DFT results

compound; symmetry; theory; result
FeNiPt; C2; DFT (r2SCAN); "product of resistivity and electron mean free path along the least favourable axis 11.7 ×10⁻¹⁶ Ω m²; spin polarization of the current 62 %"
hexagonal As1 C2 Zr3; P6₃/mmc; DFT (r2SCAN); product of resistivity and electron mean free path along the least favourable axis 53.2 ×10⁻¹⁶ Ω m²
tetragonal Co1 Ni2 Rh1; I4̄m2; DFT (r2SCAN); "product of resistivity and electron mean free path along the least favourable axis 7.74 ×10⁻¹⁶ Ω m²; spin polarization of the current 32 %"
tetragonal Ir1 Pt1 V1 Zn1; P4mm; DFT (r2SCAN); product of resistivity and electron mean free path along the least favourable axis 26.0 ×10⁻¹⁶ Ω m²
orthorhombic La1 Mg1 Sb3; Pbcm; r2SCAN+rVV10; product of resistivity and electron mean free path along the least favourable axis 448 ×10⁻¹⁶ Ω m²
Ca2Cu2Ag; P4/mbm; DFT (r2SCAN); product of resistivity and electron mean free path along the least favourable axis 16.5 ×10⁻¹⁶ Ω m²
tetragonal Ag1 Hf1 Zn1; P4/nmm; DFT (r2SCAN); product of resistivity and electron mean free path along the least favourable axis 15.7 ×10⁻¹⁶ Ω m²
HfRu6P4; P-6m2; DFT (r2SCAN); product of resistivity and electron mean free path along the least favourable axis 35.2 ×10⁻¹⁶ Ω m²